Computed values

## YHf2Au7 (P4/nmm), (001) surface
the study of adsorption in HSE06+D4 (starting from r2SCAN's structures) results
adsorption energy of O by HSE06+D4: 2.83 eV

## Ca2SbN3 (C2/m), (10-1) surface
the study of adsorption in HSE06+D4 (starting from r2SCAN+rVV10's structures) results
adsorption energy of O by HSE06+D4: 0.69 eV
adsorption energy of S by HSE06+D4: -1.21 eV
adsorption energy of O less that of S by HSE06+D4: 1.90 eV

## SrBa3Te2Se2(01-18) surface (R-3m, rhombohedral)
the study of adsorption in HSE06+D4 (starting from r2SCAN+rVV10's structures) results
adsorption energy of O by HSE06+D4: 1.56 eV
adsorption energy of S by HSE06+D4: 0.13 eV
adsorption energy of O less that of S by HSE06+D4: 1.43 eV

## GeSi3 (I-42d), (100) surface
the study of adsorption in HSE06+D4 (starting from r2SCAN's structures) results
adsorption energy of O by HSE06+D4: -1.36 eV
adsorption energy of S by HSE06+D4: -1.50 eV
adsorption energy of O less that of S by HSE06+D4: 0.15 eV

## Mg2SnSiAs4 (I-4), (100) surface
the study of adsorption in HSE06+D4 (starting from r2SCAN+rVV10's structures) results
adsorption energy of O by HSE06+D4: -0.63 eV
adsorption energy of S by HSE06+D4: -1.55 eV
adsorption energy of O less that of S by HSE06+D4: 0.92 eV

## titanium tantalum mercury boride Ti4Ta3Hg2B12 (P-3m1, trigonal), (0001) facet
the study of adsorption in HSE06+D4 (starting from r2SCAN's structures) results
adsorption energy of O by HSE06+D4: 2.42 eV

## AlSi4C4N(010) surface (Pmn2_1, orthorhombic), slab: large
the study of adsorption in HSE06+D4 (starting from r2SCAN's structures) results
adsorption energy of O by HSE06+D4: 1.39 eV
adsorption energy of S by HSE06+D4: -0.38 eV
adsorption energy of O less that of S by HSE06+D4: 1.77 eV

## thallium indium phosphide TlInP2 (I-42d, tetragonal), (101) facet
the study of adsorption in HSE06+D4 (starting from r2SCAN+rVV10's structures) results
adsorption energy of O by HSE06+D4: -0.01 eV
adsorption energy of S by HSE06+D4: -0.70 eV
adsorption energy of O less that of S by HSE06+D4: 0.69 eV

## hafnium aluminum carbide Hf2Al3C4 (P6_3/mmc, hexagonal), (0001) facet
the study of adsorption in HSE06+D4 (starting from r2SCAN's structures) results
adsorption energy of O by HSE06+D4: -1.45 eV

## Ga2AlAs3 (Pmn21), (010) surface
the study of adsorption in HSE06+D4 (starting from r2SCAN+rVV10's structures) results
adsorption energy of O by HSE06+D4: 1.16 eV
adsorption energy of S by HSE06+D4: -0.19 eV
adsorption energy of O less that of S by HSE06+D4: 1.35 eV

## Y-Au compound YAu3 (I4/mmm, tetragonal), (112) facet
the study of adsorption in HSE06+D4 (starting from r2SCAN's structures) results
adsorption energy of O by HSE06+D4: 0.44 eV

## scandium titanium nitride Sc5Ti3N8 (R-3m, rhombohedral), (01-12) facet
the study of adsorption in HSE06+D4 (starting from r2SCAN's structures) results
remark: on one of two sides that nearly tie
adsorption energy of O by HSE06+D4: 0.12 eV